Computed values

## Al8Ga2V (P-1)
DFT-LDA results
remark: doubtful: it includes the strain energy of another functional's geometry
heat of formation: -0.1 eV per atom

## GaAgRbF6 (C2)
r2SCAN meta-GGA results
remark: doubtful: it includes the strain energy of another functional's geometry
heat of formation: -2.4 eV per atom

## In3GaAl2P6 (C222)
PET-OMAD-S (machine-learned potential) results
heat of formation: -0.3 eV per atom

## ZrNa2Se3 (C2/m)
mBEEF results
remark: doubtful: it includes the strain energy of another functional's geometry
heat of formation: -1.5 eV per atom

## InYBi2O6 (Pc)
r2SCAN meta-GGA results
heat of formation: -2.1 eV per atom

## ZrCuGa (P-6m2)
SCAN+rVV10 results
remark: doubtful: it includes the strain energy of another functional's geometry
heat of formation: -0.6 eV per atom

## Ti5AlSb2 (I4/mcm)
HSE06 hybrid DFT results
remark: doubtful: it includes the strain energy of another functional's geometry
heat of formation: -0.6 eV per atom

## AlGa4La (Cmcm)
SevenNet-0 (machine-learned potential) results
heat of formation: -0.4 eV per atom

## Na5HClF3 (Cm)
r2SCAN meta-GGA results
heat of formation: -2.2 eV per atom

## ordered Mg0.2Cd0.4Zn0.4Se (R3m)
BLYP results
remark: doubtful: it includes the strain energy of another functional's geometry
heat of formation: -0.8 eV per atom

## MoCr2W2ZrN6 (P312)
MS-PBEl results
heat of formation: -0.3 eV per atom

## FeSeO (P21/c)
r2SCAN meta-GGA results
remark: doubtful: it includes the strain energy of another functional's geometry
heat of formation: -0.5 eV per atom